Calculated properties

Within rev-vdW-DF2, FeNbSe4 [P2/m, no. 10] is found to have a mean distance from the Se site to its 3 nearest neighbours of 2.509 Å.

W2MoReSe8 [Pm, no. 6] was studied in PBE+D3(BJ), where its mean distance from the Se site to its 3 nearest neighbours equals 2.559 Å.